A15 Nb<sub>3</sub>Si (No. 223), Si-site Mn, Mn doping level: 12.5% by r2SCAN+SOC => density of electronic states g(E) within roughly 0.4 eV on either side of the Fermi level 0.909 states/eV per atom
CaTaGe (P4/nmm) by GGA-PBEsol => density of electronic states g(E) within roughly 0.4 eV on either side of the Fermi level 0.578 states/eV per atom
orthorhombic W-Pt compound WPt (No. 38), Pt-site Pd (next to 4 Pt and 8 W), sublattice concentration 1/18 by DFT-LDA => density of electronic states g(E) within roughly 0.4 eV on either side of the Fermi level 0.616 states/eV per atom
trigonal barium lanthanum nickel arsenide BaLaNi<sub>2</sub>As<sub>2</sub> (No. 164) by HSE06 hybrid DFT => density of electronic states g(E) within roughly 0.4 eV on either side of the Fermi level 0.307 states/eV per atom
MgTa2Pd9 (P4/mmm), Sc substituting for Ta, 1 in 8 by GGA-PBEsol (remark: doubtful) => density of electronic states g(E) within roughly 0.4 eV on either side of the Fermi level 0.210 states/eV per atom
tetragonal Sc-Pd-Sn compound Sc<sub>3</sub>Pd<sub>12</sub>Sn (No. 123), neutral vacant Pd site (site 2 of 5), periodic cell with 32 atoms by r2SCAN meta-GGA => density of electronic states g(E) within roughly 0.4 eV on either side of the Fermi level 0.530 states/eV per atom
AlTi<sub>2</sub>C MAX phase (No. 194) by r2SCAN+D3(BJ)-ATM => density of electronic states g(E) within roughly 0.4 eV on either side of the Fermi level 0.364 states/eV per atom
Mg2MoPd9 (P4/mmm), neutral Pd-on-Mo antisite, 48-atom cell by r2SCAN meta-GGA => density of electronic states g(E) within roughly 0.4 eV on either side of the Fermi level 0.801 states/eV per atom
tetragonal Sr-Pt-Ag-Sn compound Sr<sub>2</sub>Pt<sub>3</sub>AgSn<sub>4</sub> (No. 115), neutral antisite Ag on the Pt sublattice (4-fold site), periodic cell with 30 atoms by HISS => density of electronic states g(E) within roughly 0.4 eV on either side of the Fermi level 0.341 states/eV per atom
triclinic Y<sub>6</sub>As<sub>2</sub>PTe<sub>3</sub> (No. 2), neutral antisite P on the As sublattice, periodic cell with 36 atoms by HSE06 hybrid DFT => density of electronic states g(E) within roughly 0.4 eV on either side of the Fermi level 0.302 states/eV per atom
monoclinic platinum copper telluride PtCuTe<sub>4</sub> (No. 10) by r2SCAN+rVV10 => density of electronic states g(E) within roughly 0.4 eV on either side of the Fermi level 0.498 states/eV per atom
monoclinic La-Ag-Zn compound La<sub>3</sub>Ag<sub>3</sub>Zn<sub>8</sub> (No. 12) by r2SCAN meta-GGA => density of electronic states g(E) within roughly 0.4 eV on either side of the Fermi level 0.534 states/eV per atom